Formula, Space group, Case, Theory, Remark, Result
Cd₂ZnTe₃, "P3m1, No. 156", "neutral Zn vacancy (V_Zn) (site 2 of 2), 36 atoms/cell", PBE, -, mean outward shift of the defect site's first shell of neighbours -0.034 Å; largest shift of a host atom 0.318 Å
sinoite (Si₂N₂O), -, "neutral Si vacancy (V_Si), 30 atoms/cell", PBEsol, -, mean outward shift of the defect site's first shell of neighbours 0.091 Å; largest shift of a host atom 0.231 Å
A15 Nb₃Sn, -, "neutral antisite Sn on the Nb sublattice (Sn_Nb), 32 atoms/cell", r2SCAN, -, mean outward shift of the defect site's first shell of neighbours 0.055 Å; largest shift of a host atom 0.105 Å
InAlP2, P-4m2, "neutral In vacancy, under -1% of biaxial strain in the (001) plane, 32-atom cell", PBEsol, -, mean outward shift of the defect site's first shell of neighbours -0.318 Å; largest shift of a host atom 0.368 Å
KNa₅S₆, "Amm2, No. 38", "neutral antisite Na on the S sublattice (Na_S) (site 1 of 2), 36 atoms/cell", LDA, -, mean outward shift of the defect site's first shell of neighbours -1.534 Å; largest shift of a host atom 1.535 Å
ordered Ge₀.₅Si₄.₅C₂, "Cm, No. 8", "neutral Si vacancy (V_Si) (site 5 of 9), 42 atoms/cell", r2SCAN, doubtful: the result may have an error that comes from the set-up or the analysis, mean outward shift of the defect site's first shell of neighbours 0.321 Å
ordered CaBe₂As₁.₅P₀.₅, "P1, No. 1", "neutral P vacancy (V_P), 50 atoms/cell", r2SCAN, -, mean outward shift of the defect site's first shell of neighbours 0.125 Å; largest shift of a host atom 0.282 Å
GaAlNP, R3m, "neutral Ga-on-P antisite, 28-atom cell", PBE, -, mean outward shift of the defect site's first shell of neighbours 0.093 Å; largest shift of a host atom 0.204 Å